DFT results

DFT-LDA gives a neutral vacancy on the P sublattice (V_{P}) in boron monophosphide (BP) (space group #44) (32-atom supercell at -1.2% equibiaxial strain parallel to (110), P-rich growth conditions) (remark: doubtful: it includes the strain energy of another functional's geometry) a defect formation enthalpy ΔHf of 6.0 eV.
SevenNet-0 (machine-learned potential) predicts that a neutral vacancy on the Ta sublattice (V_{Ta}) in ordered HfTa0.5Nb0.5C2 (space group #10) (32-atom host supercell, chemical potentials taken from the elemental phases) has a defect formation enthalpy ΔHf of 5.0 eV.
PET-OMat-S (machine-learned potential) predicts that a neutral Ga self-interstitial (Ga_{i}) in wurtzite gallium mononitride (space group #186) (36-atom supercell at +0.75% equibiaxial strain parallel to (0001), N-rich growth conditions) has a defect formation enthalpy ΔHf of 8.8 eV.
BLYP predicts that a neutral Ge-on-Si antisite (Ge_{Si}) in Si4GeC3 (space group #215) (32-atom host supercell, chemical potentials taken from the elemental phases) (remark: doubtful: it includes the strain energy of another functional's geometry) has a defect formation enthalpy ΔHf of 1.1 eV.
GGA-PBEsol gives a neutral Se vacancy (4-fold site) in GaNb4Se8 (space group F-43m) (26-atom cell, from the pure elements) a defect formation enthalpy ΔHf of 2.8 eV.
TPSS gives a neutral Ge-on-Pb antisite (Ge_{Pb}) in lead metagermanate (PbGeO3) (space group #161) (30-atom host supercell, chemical potentials taken from the elemental phases) (remark: doubtful: it includes the strain energy of another functional's geometry) a defect formation enthalpy ΔHf of 1.0 eV.
GGA-PBEsol gives neutral interstitial H (H_{i}) in HfVN2 (space group #187) (32-atom host supercell, chemical potentials taken from the elemental phases) a defect formation enthalpy ΔHf of 0.5 eV.
GGA-PBEsol gives a neutral vacancy on the Fe sublattice (V_{Fe}) in half-Heusler niobium iron antimonide (24-atom host supercell, chemical potentials taken from the elemental phases) a defect formation enthalpy ΔHf of 3.0 eV.